[SCAN+rVV10] Nb3V3Fe2 in C2/m, No. 12 (remark: doubtful: it includes the strain energy of another functional's geometry): ΔE relative to the Fmmm ordered structure (75% unlike pairs) = -22.91 meV/atom